Simulation summary

1. Cu self-diffusion along the Σ7 (321)[-111] symmetric tilt grain boundary in fcc Cu: RPBE (remark: the same calculation in r2SCAN missed its lab check) E$_{a}$ along [-111], with any defect formation energy included 0.77 eV, E$_{a}$ along [1-45], with any defect formation energy included 0.77 eV, activation energy difference relative to bulk diffusion, along the easiest direction -0.92 eV
2. CH$_{3}$N(C)CH$_{2}$CNCH$_{3}$(ads) → CH$_{3}$N(C)CH$_{2}$CNCH$_{2}$(ads) + H(ads) on the Ni(111) surface: r2SCAN+rVV10//rev-vdW-DF2 (remark: not checked against measurements) ΔE$_{rxn}$ (species adsorbed separately) 0.52 eV
3. tetragonal P4mm BaTiO$_{3}$(001) ferroelectric capacitor with Rh(001) electrodes under short-circuit boundary conditions, 17 cation planes thick, ending in TiO2, fcc Rh strained to fit the film, abrupt single-domain model: TASK on r2SCAN+rVV10 geometries (remark: not checked against measurements; carriers spilled into the film in r2SCAN+rVV10, so barriers and fields reflect a pinned band edge, not the interface) electric field in the film perpendicular to the interfaces (positive in the polarisation direction) -2.4 MV/cm
4. amorphous SiO$_{2}$ with 4.1 OH per 100 Å² of surface, reaction Ru(C6H6)(chd) → Ru(C6H6)* + chd (with further changes of bonds; Ru(C6H6)(chd) = (benzene)(1,3-cyclohexadiene)ruthenium), in-plane cell area 1.45 nm²: optB88-vdW//r2SCAN+rVV10 (remark: not checked against measurements; one patch of a glass that a learned potential made; other bonds change too; the slab has a lower form) ΔE, separated reactants → separated products 1.12 eV
5. a regular Si-Si bond near the interface of SiO2 on Si(001) (model 3), 1.6 Å into the Si from interface 1, total charge 0, reaction: Si-Si + H2O → Si-OH + H-Si: RPBE (remark: one path at one site in one model; may include a change elsewhere in the stack; not checked against measurements) IS energy referenced to the separated reactants, neutral site and gas-phase H$_{2}$O 0.76 eV, E$_{TS}$ relative to neutral site + H$_{2}$O(g) 3.71 eV, final-state energy relative to the isolated neutral site and gas-phase H$_{2}$O 0.62 eV
6. amorphous oxide of In and Zn in the atomic ratio 1:3, Zn atom (neighbours O at 1.89, 1.90 and 2.33 Å; H at 1.66 Å; nearest metal Zn at 2.60 Å; 1.66 Å from the defect) at an O vacancy holding one H (charge -1; as H on metal; the missing O was bonded to 1 In and 3 Zn; nearest metals Zn at 1.9 Å, Zn at 2.0 Å, Zn at 2.1 Å, In at 2.1 Å and Zn at 3.0 Å): LAK on r2SCAN geometries (remark: such values missed their lab check; a learned potential made the glass; it may ionize in a larger cell; metals trap two of the electrons, and in HSE06 such forms are almost never as stable as charge +1) QCC C_Q for Zn-67 34.7 MHz, quadrupolar asymmetry 0.61
7. gaseous SiCl2(NH2)2⁺, doublet, cation of: diaminodichlorosilane: ωB97X-D3(BJ) Si–Cl interatomic distance (central atom to ligand) 1.980 Å, Si–N interatomic distance (central atom to ligand) 1.737 Å, angle subtended at Si by two Cl atoms 118 deg, angle between the Si–Cl and Si–N bonds 111 deg, angle subtended at Si by two N atoms 93 deg
8. C$_{7}$H$_{5}$NO$_{4}$ (solvent: water), singlet, protonated at carboxyl O ×2; ligand, in any protonation state: dipicolinate: B3LYP-D4/C-PCM with no outer waters maximum harmonic vibrational wavenumber 3701 cm-1
9. Si(110):H, reaction GeH3SiH3(g) + H* → SiH3* + GeH4(g) (exchange with a surface group; the molecule's Si atom gives one of its own H atoms to the leaving group, and takes the surface's) at a surface Si atom, A$_{cell}$ = 1.25 nm²: transition-state theory on r2SCAN+rVV10 (remark: not checked against measurements) log10 of the number of barrier crossings per second per free site from the gas at 1 Torr and 400 °C -10.7, log10 of the number of barrier crossings per second per free site from the gas at 1 Torr and 600 °C -7.5, log10 of the number of barrier crossings per second per free site from the gas at 1 Torr and 800 °C -5.5, log10 of the number of barrier crossings per second per free site from the gas at 1 Torr and 1000 °C -4.1, log_10 k(400 °C) for barrier crossing by the adsorbed reactant (k in s⁻¹) -1.9
10. Ge:ZrO$_{2}$ in the antipolar Pbca phase, 6.25 cation% Ge, ε$_{xx}$ = ε$_{yy}$ = +2% referred to the polar phase's (111) plane, this phase's own lowest-energy orientation, one SQS realization, Zr$_{30}$Ge$_{2}$O$_{64}$: r2SCAN+rVV10 (remark: not checked against measurements) smallest of the three pseudocubic lattice parameters 5.077 Å, median of the three pseudocubic lattice parameters 5.098 Å, longest pseudocubic lattice constant 5.292 Å
11. cubic aluminum arsenide, carbon dopant on an arsenic site (CAs), q = -1, n$_{def}$ = 1 × 10²⁰ cm⁻³, no scattering by free carriers: r2SCAN + T-matrix and Boltzmann transport (remark: this method missed its lab check on dopants that give free carriers) average defect scattering rate of 0.5 THz phonons from mass contrast alone 0.011 ns⁻¹, average defect scattering rate of 1 THz phonons from mass contrast alone 0.17 ns⁻¹, average defect scattering rate of 1.5 THz phonons from mass contrast alone 0.89 ns⁻¹, average defect scattering rate of 2 THz phonons from mass contrast alone 3.0 ns⁻¹, average defect scattering rate of 3 THz phonons from mass contrast alone 20 ns⁻¹, average defect scattering rate of 4 THz phonons from mass contrast alone 62 ns⁻¹
12. gaseous ReMe3⁻, quartet, anion of: trimethylrhenium: r2SCAN-D4//ωB97X-D3(BJ) ΔE$_{elec}$ (doublet − quartet) 0.19 eV
13. the reaction CH3C(CH)O* → CH3C(C)O* + H* on Ru(10-15): RPBE//rev-vdW-DF2 E$_{TS}$ − E$_{IS}$, with the adsorbed reactant as initial state 0.13 eV
14. Re on S's site in free-standing monolayer 2H-MoS2: HSE06 (remark: the spin is unsure; such sites, shapes and spins missed their lab check) total spin moment, charge state -1 4 μ_B
15. N$_{2}$O on clean Pt(111), coverage 0.94 per nm², reacted: split into N2 (on Pt) and O (on Pt), 1 N-O bond opened: rev-vdW-DF2 (remark: the same calculation in r2SCAN+rVV10 missed its lab check; other products may be lower) reactive chemisorption energy, gas-phase reference (negative = exothermic) -1.44 eV
16. amorphous Al$_{2}$O$_{3}$ with 7.2 OH per 100 Å² of surface, reaction O-H* + HfCp(OMe)3 → O-Hf(C5H5)(OMe)2* + MeOH (HfCp(OMe)3 = (cyclopentadienyl)trimethoxohafnium), 1.11 nm² periodic slab, gas held at 10 Pa: transition-state theory on HSE06-D3(BJ)//r2SCAN+rVV10 (remark: r2SCAN+rVV10 missed its lab check on sticking probabilities; a lower path may exist; one patch of a glass that a learned potential made; the slab has a lower form) Arrhenius activation energy of the reaction from the adsorbed state at 250 °C 0.18 eV, lg(k/s⁻¹) for the reaction starting from the adsorbed state, 250 °C 9.9, log10 of the backward rate constant (s⁻¹) at 250 °C 11.1, log10 of the reaction probability per surface collision at 250 °C 0.0